According to GGA-PBEsol, a Be interstitial in theta-aluminum(III) oxide (in the lowest form on its migration path) (remark: a rival form or path lies close; not checked against measurements) has a relaxation volume in charge state +2 with the Fermi level at the valence band maximum of 5.8 Å3 and a charge-state +2 relaxation volume, Fermi level pinned to the conduction band edge of 20.2 Å3. At the DD-r²SCAN level, an As–Si defect pair (As(Si)–Si(C)) in 4H-carborundum (in its lowest form at each charge) (remark: not checked against measurements) shows a relaxation volume in charge state -1 with the Fermi level at the valence band maximum of 20.5 Å3, a charge-state -1 relaxation volume, Fermi level pinned to the conduction band edge of 20.1 Å3, a dΔE_f/dε for (001) in-plane biaxial strain (positive in tension), q = -1, ε_F = 0 at the VBM of -440 meV/%, a strain derivative of the defect formation energy for uniaxial stress along [100] (tensile strain positive), charge state -1, E_F at the VBM, minimum over defect orientations of -254 meV/% and a strain coefficient of the formation energy (tension positive) for uniaxial loading along [100] with free lateral relaxation, most positive over orientations, charge -1, Fermi level at E_V of -136 meV/%.